When Y₂Zn₆Al (C2/m, #12) is calculated with r2SCAN, the Y 4d projected DOS at the Fermi level (states/eV per Y atom) is 1.05, the Zn 3d projected DOS at the Fermi level (states/eV per Zn atom) is 0.010 and the Al 3p projected DOS at the Fermi level (states/eV per Al atom) is 0.24. When KAg₂ZnF₅ (Immm, #71) is calculated with HSE06, the theoretical minimum direct band gap is 3.52 eV and the theoretical band gap including spin-orbit coupling is 3.35 eV. When Sc₃PdCu₈ (P3m1, #156) is calculated with r2SCAN, the unscreened plasma energy of the conduction electrons is 3.18 eV, the minimum Drude plasma frequency over polarization directions is 2.70 eV, the lowest plasmon excitation energy is 9.88 eV, the LSPR quality factor −ε′/ε″ (λ = 633 nm) is 0.24, the solar-weighted absorptance of an optically thick sample is 37 % and the T_lum (film thickness 10 nm) is 31 %. We ran r2SCAN on Y₂Ru₃Zn (R3̄m, #166) and found that its absorption cross section per unit volume of a small sphere in water from 400 to 700 nm is 14 μm²/μm³ and its absorption cross section per unit volume of a small sphere in water from 700 to 1350 nm is 3.7 μm²/μm³. When V₃Cr₂Ga₂ (C2/m, #12) is calculated with r2SCAN, the V–Cr nearest-neighbor distance is 2.48 Å, the smallest vanadium–vanadium separation d_min is 2.59 Å and the V–Ga nearest-neighbor distance is 2.60 Å. We ran r2SCAN on CaPdZn3 (Cmcm) and found that its absorption cross section per unit volume of a small sphere in water from 400 to 700 nm is 25 μm²/μm³ and its absorption cross section per unit volume of a small sphere in water from 700 to 1350 nm is 2.7 μm²/μm³. We ran r²SCAN+rVV10 on Cu₃GeTe₄ (Pmn2₁, #31) and found that its per-atom electron population of the occupied Cu(3d) states is 9.8, its centroid of the occupied Cu 3d PDOS (E_F = 0) is -2.53 eV, its per-atom electron population of the occupied Ge(4s) states is 1.5, its centroid of the occupied Ge 4s PDOS (E_F = 0) is -9.35 eV, its per-atom electron population of the occupied Ge(4p) states is 2.5 and its per-atom electron population of the occupied Te(5s) states is 1.8. We ran r²SCAN+rVV10 on BaPb₂O₂Te (P2₁/m, #11) and found that its incompressibility is 31 GPa. When Hf₆NbIr₅ (Cmmm, #65) is calculated with r2SCAN, the absorption cross section per unit volume of a small sphere in water from 400 to 700 nm is 13 μm²/μm³ and the absorption cross section per unit volume of a small sphere in water from 700 to 1350 nm is 5.1 μm²/μm³. When YZrFe4Si4 (P4/mmm) is calculated with r2SCAN, the Y 4d projected DOS at the Fermi level (states/eV per Y atom) is 0.38, the Zr 4d projected DOS at the Fermi level (states/eV per Zr atom) is 0.43, the Fe 3d projected DOS at the Fermi level (states/eV per Fe atom) is 0.48 and the Si 3p projected DOS at the Fermi level (states/eV per Si atom) is 0.11. When Ba₂Co₂ClF₇ (P2₁/m, #11) is calculated with r²SCAN+U shifted to the HSE06 gap, the zero-frequency electronic refractive index is 1.61, the high-frequency relative permittivity is 2.58, the RI at 589 nm is 1.62, the Δn(λ → ∞) is 0.040, the refractive-index anisotropy at 589 nm is 0.043 and the Abbe number V_d is 65. When Mn₅Te₈ (P3̄m1, #164) is calculated with r²SCAN+rVV10, the Mn–Te nearest-neighbor distance is 2.73 Å. When SnGe(PO₄)₂ (C2/m, #12) is calculated with r2SCAN, the C46 is -12.5 GPa. We ran r²SCAN+rVV10 on CsGdTeS (P6̄m2, #187) and found that its Gd-site μ_spin magnitude (incl. SOC) is 6.96 μB. We ran r2SCAN on Ca3MgO4 (Cmmm) and found that its average Bader charge of Ca is 1.51 e, its average Bader charge of Mg is 1.75 e and its average Bader charge of O is -1.57 e. We ran r²SCAN+rVV10 on Tl₃ScU₂Se₆ (C2/m, #12) and found that its U-site μ_spin magnitude (incl. SOC) is 2.42 μB.